Calculations on TiO2 (space group P3221) (+0.8% uniaxial strain along [1-100]) with HSE yield a calculated band gap Eg of 5.03 eV. In the lab, unstrained TiO2 (phase not stated) shows a band gap of 3.1 eV (298 K).

With r²SCAN, we obtain for AgCu2Sn (space group R3m) (at 4 GPa) a calculated band gap Eg of 0.00 eV.

Calculations on MgMnS2 (space group C2/m) (+2.25% shear strain between [001] and [010]) with GGA-PBE yield a calculated band gap Eg of 0.94 eV.

Calculations on Ca2TiSnO6 (space group P4mm) with HSE yield a calculated band gap Eg of 3.69 eV.

Calculations on silicon carbide (space group P3m1) (+1.5% biaxial strain in the (0001) plane) with GGA-PBEsol yield a calculated band gap Eg of 1.57 eV. Experimentally, unstrained SiC (4H, P63mc) has a band gap of 3.26 eV (indirect).

With revTPSS, we obtain for ZrNbRu2Si2 (space group Pm) (at 4 GPa) a calculated band gap Eg of 0.00 eV.

With r²SCAN, we obtain for a sheet of SnO a calculated band gap Eg of 3.38 eV.

Calculations on ZrPtP2Cl2 (space group Pm) (+0.5% uniaxial strain along [100]) with PBE+D3(BJ) (remark: doubtful: the gap is so narrow that the bands may be crossed or inverted) yield a calculated band gap Eg of 0.14 eV.

With HSE06@PBE, we obtain for Ge2ZrSnO6 (space group R3m) (at 3 GPa) a calculated band gap Eg of 3.76 eV.

Calculations on In4Se3S (space group P-3m1) (P-3m1 order with 17% unlike pairs) with r²SCAN yield a calculated band gap Eg of 0.91 eV.

Calculations on Nb2CN (space group Imm2) (+3% biaxial strain in the (010) plane) with GGA-PBEsol yield a calculated band gap Eg of 0.00 eV.

Calculations on Ag2CuSn (space group P-6m2) with r²SCAN yield a calculated band gap Eg of 0.00 eV.